Computed values

When the step in which adsorbed C₂H₂ and adsorbed O react to give adsorbed CHC and adsorbed OH on Mo(321) is calculated with harmonic transition-state theory on RPBE//rev-vdW-DF2, the log10 of the forward rate constant in s⁻¹ at 200 °C, per site at unit coverages is -2.0, the log10 of the forward rate constant in s⁻¹ at 300 °C, per site at unit coverages is 0.6, the log10 of the forward rate constant in s⁻¹ at 400 °C, per site at unit coverages is 2.5 and the base-10 logarithm of the per-site reverse rate constant in s⁻¹ at 300 °C and unit coverages is 4.1.

We ran harmonic transition-state theory on optB88-vdW//rev-vdW-DF2 on the step in which adsorbed RuO₃(OH) and adsorbed H react to give adsorbed RuO₃ and adsorbed H₂O on Ru(10-15) (remark: the same calculation in rev-vdW-DF2 missed its lab check on barriers; the saddle is only one stage's, and another may be higher; DFT didn't follow the whole path) and found that its log10 of the forward rate constant in s⁻¹ at 200 °C, per site at unit coverages is 1.4, its log10 of the forward rate constant in s⁻¹ at 300 °C, per site at unit coverages is 3.5, its log10 of the forward rate constant in s⁻¹ at 400 °C, per site at unit coverages is 5.1 and its base-10 logarithm of the per-site reverse rate constant in s⁻¹ at 300 °C and unit coverages is 4.8.